Calculated properties

1. monoclinic SnCdO3(001) surface in C2/m, slab thickness = 14.1 Å: PBE electron affinity 6.0 eV
2. orthorhombic Cu2SO4 in Fddd, two-dimensional structure, 3L: PBEsol+D3(BJ) electron affinity 3.6 eV
3. SnSb2Te4, two-dimensional structure, in-plane strain ε_xx = ε_yy = +1%: rVV10 electron affinity 4.5 eV
4. Na4MgTe2Cl2 in I4/mmm, (100) surface, 11.8 Å film: LDA electron affinity 3.3 eV
5. diamond-cubic Ge(111) surface, H-terminated 10.0 Å slab: PBEsol electron affinity 4.2 eV
6. A-type Y2O3 in P-3m1, (11-20) surface, 7.3 Å film: PBEsol electron affinity 1.6 eV [measured: Y2O3 (Ia-3): electron affinity = 1.84 eV]
7. monoclinic ZrO2(010) surface in P21/c, slab thickness = 10.4 Å: HSE06@PBE electron affinity 1.3 eV [measured: ZrO2 (phase not stated): electron affinity = 2.07 eV]
8. trigonal ordered In0.5Al0.5N(11-20) surface in P3m1, slab thickness = 6.6 Å: PBEsol electron affinity 4.3 eV